Calculated properties

r2SCAN meta-GGA predicts that an ordered substitutional alloy with B occupying 1/8 of the N sites in titanium(III) nitride (TiN) (Fm$\bar{3}$m, #225) (neutral Ti8N7B cell of symmetry Fm-3m) (remark: good to about 1 Å³) has a volume change per B atom (from the pure host) of 3.2 Å³.